Simulation summary

Crystal & Case & Method & Remark & Lower limit of log10 of the uptake rate on Ru(0001) over that on H-terminated Si$_3$N$_4$ at 150 °C & Upper limit of log10[r(Ru(0001))/r(H-terminated Si$_3$N$_4$)] at 150 °C \\
\hline
bare Ru(0001) versus β-Si3N4(0001) with 6.0 Si-H and 6.0 NH per nm² & initial uptake of tricarbonyl(2,3-dimethylbutadiene)ruthenium with no inhibitor, precursor at 10 Pa & transition-state theory on optB88-vdW//r2SCAN+rVV10 (no better than guessing on published processes) & r2SCAN+rVV10 missed its lab check on sticking probabilities; first steps on ideal surfaces, not a film's selectivity; the limits are for a further step that takes 1 s or no time; this approach missed its lab check on selectivity; uptake on Ru(0001) may be too high & 20.6 & 22.0 \\